compound & symmetry & theory & proportion of states on the magnetic ions at the poorer edge of the DMFT band gap, defined as 0 if the gap is absent or set by a broad band [%] \\
\hline
Fe6 Mo1 Ti2 & P$\bar{6}$2m & PBEsol+DMFT at 600 K with a fixed double counting & 0.00 \\